First-principles data

HfSeHBr (R3m) was studied in r²SCAN+SOC (remark: doubtful: it includes the strain energy of another functional's geometry), where its formation energy equals -1.30 eV per atom.
RuZn2Si (P63/mmc) was studied in BEEF-vdW (remark: doubtful: it includes the strain energy of another functional's geometry), where its formation energy equals -0.20 eV per atom.
Within PBEsol, MgNiO3 (R-3) is found to have a formation energy of -1.60 eV per atom.
Within r2SCAN, Zr3Co8In (P3m1) (remark: doubtful: it includes the strain energy of another functional's geometry) is found to have a formation energy of -0.19 eV per atom.
ordered Cd0.2Hg0.8Se0.2S0.6Te0.2 (C222) was studied in r²SCAN+D3(BJ)-ATM (remark: doubtful: it includes the strain energy of another functional's geometry), where its formation energy equals -0.33 eV per atom.
CoAgCu (C2/m) was studied in vdW-DF2 (remark: doubtful: it includes the strain energy of another functional's geometry), where its formation energy equals 0.28 eV per atom.
Within PBEsol, Mg4Sc5Rh (P4/mmm) is found to have a formation energy of -0.21 eV per atom.
Cd2SnSiP4 (Ama2) was studied in r2SCAN, where its formation energy equals -0.17 eV per atom.
ordered Hf0.25Zr0.25Ti0.5O2 (I-4) was studied in r2SCAN (remark: doubtful: it includes the strain energy of another functional's geometry), where its formation energy equals -3.58 eV per atom.
ZrW2MoSe7S (Pm) was studied in LDA (remark: doubtful: it includes the strain energy of another functional's geometry), where its formation energy equals -0.75 eV per atom.
Within r2SCAN, Sc4ZrNi5 (P4/mmm) is found to have a formation energy of -0.45 eV per atom.
Within PBEsol, Ag2ZnAsSe3S (P1) is found to have a formation energy of -0.15 eV per atom.
Within MACE-MPA-0 (machine-learned potential), Ti5CrRh4 (P4/mmm) is found to have a formation energy of -0.65 eV per atom.
BaSeAsPO8 (Cm) was studied in r²SCAN+D3(BJ) (remark: doubtful: it includes the strain energy of another functional's geometry), where its formation energy equals -1.77 eV per atom.
Y3AuZn2 (P-3m1) was studied in mBEEF (remark: doubtful: it includes the strain energy of another functional's geometry), where its formation energy equals -0.63 eV per atom.
GaAlS3 (Cmc21) was studied in rVV10, where its formation energy equals -0.99 eV per atom.
Within PBEsol+D3, ordered CdAl1.5In0.5O4 (R-3m) (remark: doubtful: it includes the strain energy of another functional's geometry) is found to have a formation energy of -2.30 eV per atom.
Within PBEsol, Ca6Mg2O (Fm-3m) is found to have a formation energy of -0.66 eV per atom.
ZrTi2Mn (P4/mmm) was studied in HSE06 (remark: doubtful: it includes the strain energy of another functional's geometry), where its formation energy equals 0.26 eV per atom.
Within MACE-MPA-0+D3(BJ) (machine-learned potential), Sr2TiSnO6 (Fm-3m) is found to have a formation energy of -2.94 eV per atom.
Mg2In3 (R-3m) was studied in HSE06 (remark: doubtful: it includes the strain energy of another functional's geometry), where its formation energy equals -0.07 eV per atom.
Within HSE06, Sc3CoAu2 (P4/mmm) (remark: doubtful: it includes the strain energy of another functional's geometry) is found to have a formation energy of -0.73 eV per atom.
Sn3P2Se6 (P-3) was studied in MS2 (remark: doubtful: it includes the strain energy of another functional's geometry), where its formation energy equals -0.17 eV per atom.
RhPd4Pt4 (Cm) was studied in HSE06, where its formation energy equals 0.00 eV per atom.
ZrAgAl (P6_3/mmc) was studied in r²SCAN+rVV10 (remark: doubtful: it includes the strain energy of another functional's geometry), where its formation energy equals -0.29 eV per atom.
Within PET-OMat-S+D3(BJ) (machine-learned potential), In2AlP3 (Cm) is found to have a formation energy of -0.31 eV per atom.
A sheet of PtNb2Te6 (C2/m) (1 ML) was studied in HSE06 (remark: doubtful: it includes the strain energy of another functional's geometry), where its formation energy equals -0.52 eV per atom.
Within r²SCAN+D3(BJ), BiSbS4 (Cm) is found to have a formation energy of -0.37 eV per atom.
IrRh2Pt (R-3m) was studied in MS0 (remark: doubtful: it includes the strain energy of another functional's geometry), where its formation energy equals -0.03 eV per atom.
ScAuAg (P4/nmm) was studied in PET-OMat-S (machine-learned potential), where its formation energy equals -0.59 eV per atom.
Within PBEsol, TaNb2W3Al2 (C2) is found to have a formation energy of -0.12 eV per atom.
MnAu2Ga (Fm-3m) was studied in HSE06 (remark: doubtful: it includes the strain energy of another functional's geometry), where its formation energy equals -0.26 eV per atom.